Calculated properties

| crystal | symmetry | case | theory | result |
|---|---|---|---|---|
| LaRhPdSbAs | P4/nmm, #129 | - | r2SCAN | density of states within about 0.4 eV of the Fermi level 0.418 states/eV per atom |
| Co4LiGaGe2 | P4/mmm, #123 | superlattice period 1 + 1 | HSE03 | density of states within about 0.4 eV of the Fermi level 0.328 states/eV per atom |
| TaNbPd6 | P21/m, #11 | superlattice period 2 + 2 | PBEsol | volume 15 Å³/atom |
| CaAg2Ge2 | I4/mmm, #139 | - | PET-MAD-S 1.6 (machine-learned potential) | formation energy -0.3 eV/atom |